First-principles data

harmonic transition-state theory on RPBE//rev-vdW-DF2 gives the reaction SiH4* → SiH3* + H* on Si-terminated IrSi(011) (axes b < a < c) precovered with 7.6 Si per nm² (1.57 nm² cell) (remark: the reactant is unbound in this method, so this means little) a base-10 logarithm of the forward reaction rate constant in s⁻¹ at 200 °C of 8.3, a base-10 logarithm of the forward reaction rate constant in s⁻¹ at 300 °C of 8.8 and a base-10 logarithm of the forward reaction rate constant in s⁻¹ at 400 °C of 9.1.
r²SCAN gives Ti substituting for Ni at the Σ7 (321)[-111] symmetric tilt grain boundary in CsCl-type NiAl (3.26 solute atoms per nm²) a smallest distance between an titanium atom and any aluminum atom of 2.51 Å, a smallest distance between an titanium atom and any nickel atom of 2.52 Å, a q_Bader(Ti solute) of 0.86 e and an additional expansion perpendicular to the boundary plane vs. the clean boundary of 0.18 Å.
LAK on r²SCAN geometries gives a Zn atom (bonded to 4 O; 3.31 Å from the defect) at interstitial H (charge +1; as a hydroxyl; nearest metals Zn at 2.4 Å, Ga at 2.4 Å, Zn at 2.6 Å, In at 2.7 Å and Ga at 3.3 Å) in non-crystalline In–Ga–Zn oxide with [In]:[Ga]:[Zn] = 1:1:4 (remark: such values missed their lab check; a learned potential made the glass; includes a lasting rearrangement of the glass) a ⁶⁷Zn quadrupolar coupling constant C_Q of -13.0 MHz.
r²SCAN gives a carbon interstitial defect (C_i) in cubic CoTi [Pm-3m] (most favorable position, C surrounded by 2 Co and 4 Ti atoms) (remark: run without spin, though r2SCAN and PBEsol would make the crystal ferromagnetic; rough, from a coarse k-mesh) a defect relaxation volume of 10.3 Å³.
ωB97M-V with measured sublimation enthalpies gives the reaction Ni(Me-amd)2(g) + 2 HCHO(g) → Ni(s) + 2 C2H2(g) + 4 HCN(g) + 2 CO(g) + 7 H2(g) (Me-amd: N,N'-dimethylacetamidinate) (remark: this method missed its lab check) a change in enthalpy on reaction, ΔH, at 298 K of 9.21 eV.
r²SCAN with half a core hole predicts that an O atom (neighbours Zn at 1.93 Å (which has 4 O), Zn at 1.95 Å (3 O), Ga at 1.96 Å (4 O), Zn at 1.97 Å (4 O); 2.86 Å from the defect) at an O vacancy (charge +2; the missing O was bonded to 4 Zn; nearest metals Zn at 2.4 Å, Zn at 2.5 Å, Zn at 2.5 Å, Zn at 2.7 Å and Zn at 3.6 Å) in a-GaZnO (Ga:Zn = 1:5) (1 eV broadening, energies calibrated against the measured ZnO peak) (remark: not checked against measurements; a learned potential made the glass) has an O K-edge XANES peak height (absolute cross section, peak 1 of 4) of 1.20 Mb, an O K-edge absorption cross section at the 2nd of 4 peaks of 1.28 Mb, an O K-edge XAS peak height (absolute cross section, 3rd of 4 peaks) of 0.54 Mb and an O K-edge absorption cross section at the 4th of 4 peaks of 0.64 Mb.
r²SCAN on r²SCAN+rVV10 geometries predicts that the reaction Si-O + HF → Si-F + H-O of one molecule with one Si-O bond in amorphous Na2Si2O5 (at one 1.61 Å bond picked as typical, with the attacked Si bonded to 4 O, and the leaving O to 2 Si at an angle of 162° to the bond) (remark: barely checked against measurements; a learned potential made the glass; other bonds change too; probably about 0.2 eV too low, to judge by coupled cluster on molecules; the search is unsure in glasses with a metal; leaves out any barrier to the bond's final parting; a higher saddle may lie on the way) has an E_TS (vs. free gas + empty glass) of 0.95 eV.
RPBE on r²SCAN geometries gives aluminum-site scandium (Sc_Al) in cubic RhAl (rhodium aluminide) [Pm-3m] (Δμ_i ≤ 0 and vacancy E_f ≥ 0 as the only bounds on the rich limits, no limits from other compounds) (remark: not checked against measurements) a solution energy of Sc under Rh-rich conditions, relative to bulk Sc of -1.77 eV and a solution energy of Sc under Al-rich conditions, relative to bulk Sc of -0.18 eV.
PBEsol predicts that hexagonal Co (cobalt metal) [P63/mmc] (pure shear stress on the (10-10) plane in the [-12-10] direction) (remark: this method missed its lab check; the functionals may not fail in the same way) has an ideal shear strength (ISS) taken as the first peak in true stress of 9.46 GPa and a normalized ideal shear strength τ_max/G of 0.084.
RPBE//rev-vdW-DF2 gives the reaction Pt(CH3)3(Cp)* → Pt(CH2)(CH3)2(Cp)* + H* on Si-terminated PtSi(011) (axes b < a < c) precovered with 15.8 Si per nm² (surface cell area 1.58 nm²) (remark: the search may have missed a lower arrangement of the layer; the reactant is unbound in this method, so this means little) a forward barrier E_a,fwd, referenced to the adsorbed reactant of 1.75 eV.
RPBE//rev-vdW-DF2 gives the reaction cyclo[C(CH2O)CHCHCHCH]* → cyclo[C(CHO)CHCHCHCH]* + H* on Ir(100) a forward barrier E_a,fwd, referenced to the adsorbed reactant of 0.68 eV.
r²SCAN with HSE06 band edges gives interstitial Cr in CaF2 [Fm-3m] (remark: a lower state may be missing; an unsure finite-size correction) a zero-phonon transition energy for hole capture by the q = +1 defect of 5.72 eV, a d_FC (hole capture, initial charge state +1) of 2.21 eV, an avg. phonon energy (h⁺ capture at q = +1) of 46 meV, a lower bound on the Huang–Rhys factor S for hole capture in charge state +1 of 47.9, a classical hole capture barrier (q = +1) of 1.39 eV and a PL FWHM (300 K, hole capture, initial charge +1) of 0.89 eV.
HSE06 on r²SCAN geometries predicts that the Ga primary knock-on atom (PKA) in InGaAs2 (ZB with CuAu ordering, 4 As nearest neighbours, 144-atom cell, 0 K, PKA direction [0.32 -1 -0.62], 23° off the nearest-neighbour bond, straight-line miss distance 1.0 Å at the As atom 2.3 Å ahead, single run at 24.8 eV) (remark: not checked against measurements) has a stored defect energy after relaxation of 5.92 eV.
r²SCAN+rVV10 predicts that the reaction Si-O + H2S → Si-SH + H-O of one molecule with one Si-O bond in amorphous silicon oxycarbide with 9% C and no H (modelled as Si42C10O64) (at one 1.67 Å bond picked as typical, with the attacked Si bonded to 3 O and 1 C, and the leaving O to 2 Si at an angle of 131° to the bond, with the molecule beside it, before it reacts) (remark: the glass is a bond-switching model) has a d(Si–O) between the attacked and leaving atoms of 1.67 Å, a distance of the molecule's sulfur atom from the attacked silicon atom of 7.96 Å, a separation between the incoming molecule's S and the transferred H of 1.35 Å and a distance d(O–H) between the leaving and transferred atoms of 6.42 Å.
PW6B95-D3(BJ)//ωB97X-D3(BJ) gives the pre-reaction complex of the gas-phase ligand exchange Sn(CH3)3Cl + Al(CH3)3 → Sn(CH3)4 + Al(CH3)2Cl (spin-zero state) (remark: not checked against measurements) an enthalpy minus the summed enthalpies of the isolated reactants, all at 298 K of -50.9 kJ mol⁻¹.
r²SCAN gives Ru interstitial in a-Sc2O3 (total cell charge +3, mean over cells of the lowest-energy site) (remark: a learned potential made the glass) a net atomic charge of Ru from Bader analysis of 1.38 e and a total spin moment M_tot of 2 μB.
RPBE//rev-vdW-DF2 predicts that SiH2I2 adsorbed on a Ni/Si-terminated NiSi(111) slab already carrying 1.3 iPr-amd per nm² (1.54 nm² cell, iPr-amd: N,N'-diisopropylacetamidinate) (remark: the same calculation in rev-vdW-DF2 missed its lab check on clean surfaces; an adsorbed state may be short-lived; the clean surface's cell may differ in width; it binds differently on the clean surface) has a change in adsorption energy relative to the clean surface (positive = weaker binding) of 0.14 eV.
ωB97M-V//ωB97X-D3(BJ) predicts that the gas-phase protolysis MoH2(EtCp)2 + HCOOH → MoH(EtCp)2(HCOO) + H2 (remark: this method missed its lab check on transition metals' reaction enthalpies) has a molar reaction enthalpy Δ_rH at T = 298 K of -25.3 kJ mol⁻¹, a free enthalpy of reaction Δ_rG at 100 °C and 1 bar of -1.5 kJ mol⁻¹, a free enthalpy of reaction Δ_rG at 200 °C and 1 bar of 4.7 kJ mol⁻¹, a free enthalpy of reaction Δ_rG at 300 °C and 1 bar of 10.4 kJ mol⁻¹ and a free enthalpy of reaction Δ_rG at 400 °C and 1 bar of 16.0 kJ mol⁻¹.
HSE06-D3(BJ)//r²SCAN+rVV10 gives the reaction AlMe3 → AlMe2* + Me* (dissociative adsorption) on bare rutile TiO2(110) (1.15 nm² cell) (remark: not checked against measurements; other bonds change too; sensitive to the slab's thickness) an energy of the product relative to the separated reactants of -2.10 eV.
r²SCAN predicts that an O atom (bonded to 4 In; 3.24 Å from the defect) at an O vacancy holding one H (charge -1; as H on metal; the missing O was bonded to 4 In; nearest metals In at 1.9 Å, In at 2.2 Å, In at 2.4 Å, In at 2.4 Å and In at 3.4 Å) in amorphous In2O3 (remark: such values missed their lab check; a learned potential made the glass; it may ionize in a larger cell; metals trap two of the electrons, and in HSE06 such forms are almost never as stable as charge +1; includes a lasting rearrangement of the glass) has a ¹⁷O NMR quadrupolar coupling parameter C_Q of 1.82 MHz and an electric-field-gradient (EFG) asymmetry η of 0.19.
r²SCAN predicts that an O atom (bonded to 1 In and 2 Ga; 3.53 Å from the defect) at interstitial H (charge -1; as a hydroxyl; nearest metals Ga at 2.3 Å, Zn at 2.6 Å, In at 2.7 Å, Ga at 2.8 Å and In at 2.8 Å) in non-crystalline In–Ga–Zn oxide with [In]:[Ga]:[Zn] = 3:1:2 (remark: such values missed their lab check; a learned potential made the glass; it may ionize in a larger cell; metals trap two of the electrons, and in HSE06 such forms are almost never as stable as charge +1) has a ¹⁷O NMR quadrupolar coupling parameter C_Q of 5.07 MHz and an electric-field-gradient (EFG) asymmetry η of 0.83.
rev-vdW-DF2 predicts that the band of the C-C stretch of C bonded to three C and Ru (mixed with the antisymmetric deformation of CH3 bonded to C; one mode per cell) at the reacting site after the step Ru(dmbd)(CO)3 → Ru(dmbd)(CO)2* + CO* (dmbd = 2,3-dimethylbutadiene) on uncovered (110) face of tungsten (cell area 1.1 nm²) (remark: not checked against measurements; the product may have lower forms) has an IR intensity per cell from the dynamic dipole normal to the surface of 3.9 km/mol.
LC-ωPBE-D3(BJ)/SMD//B3LYP-D4 predicts that the wet-chemical oxidation of the Ge-Si bond in SiGe (GeH(OH)2-SiH3 cluster) by F⁻-containing aqueous H2O2 (3 additional explicit water molecules, 1 M preassociated etchant, stepwise oxidation) (remark: this method missed its lab check; ωB97M-V's barriers for Ge and SiGe are far above those from measured etch rates) has a largest free energy barrier at 25 °C measured from the reactants or any preceding minimum of 97.1 kJ mol⁻¹ and a log10 of the per-bond transition state theory rate in s⁻¹ at 25 °C with 1 M preformed etchant complex of -4.2.
ωB97M-V//r²SCAN+rVV10 predicts that the ligand transfer O* + TiF4 → O-TiF3* + F*, which hands F to a top Ga atom (originally bonded to 3 O) on clean β-Ga2O3(010) (1.37 nm² surface cell) (remark: not checked against measurements; a higher saddle may lie on the way; the saddle may be that of another motion; the surface is metastable, as it has a lower form) has a reaction barrier with respect to the adsorbed reactant of 0.02 eV, a transition state energy with respect to the separated reactants of -3.07 eV and a backward reaction barrier of 0.08 eV.